Computed values

| compound | symmetry | system | theory | remark | gallium-69 hyperfine parameter along the principal axis of weakest coupling [MHz] | ⁶⁹Ga A-tensor eigenvalue of intermediate magnitude [MHz] | ⁶⁹Ga principal hyperfine coupling constant (largest in magnitude) [MHz] |
|---|---|---|---|---|---|---|---|
| InGaZnO₄ | #10 | Li_{Zn}-Si_{Ga} associate, Ga and Zn ordered in rows, charge +1, spin 1/2, about C1 symmetry, nucleus: Ga with 5 O at 1.87 to 2.08 Å, 1.92 Å from the atom with the most spin | DFT-HSE06 | the isotropic part lacks core polarization | -80.3 | -82.0 | -84.3 |
| wurtzite GaN | P63mc | P on N's site next to interstitial F, charge 0, spin 1/2, about Cs symmetry, nucleus: Ga with 4 N at 1.96 to 2.01 Å and 1 F at 2.08 Å, 3.75 Å from the atom with the most spin, mean of 2 alike | DFT-HSE06 | this charge is never the stable one; the isotropic part lacks core polarization | -10.6 | -12.0 | -12.1 |
| beta-Ga₂O₃ | - | C_{O}-F_{O} associate, charge 0, spin 1/2, on the O site with 3 Ga at a mean 1.91 Å and the O site with 3 Ga at a mean 1.87 Å, about C1 symmetry, nucleus: Ga with 1 C at 1.88 Å and 3 O at 1.92 to 1.99 Å, 1.88 Å from the atom with the most spin | DFT-HSE06 | this charge is never the stable one; the isotropic part lacks core polarization | -234 | -253 | -258 |
| zinc-blende GaAs | #216 | N_{As}-V_{As} associate, charge 0, spin 1/2, about C1 symmetry, nucleus: Ga with 1 N at 2.07 Å and 2 As at 2.56 Å, with the most spin | DFT-HSE06 | this charge is never the stable one; the isotropic part lacks core polarization | 2286 | 2293 | 2482 |